Simulation summary

When substitutional N on the O site in amorphous Ga-Zn-O (Ga:Zn = 1:2) (q = 0, d(N–Ga) = 1.82 Å, d(N–Zn) = 1.91, 1.95 Å) is calculated with DFT (r2SCAN) (remark: a learned potential made the glass), the atoms-in-molecules (AIM) charge on that nitrogen atom is -1.15 e.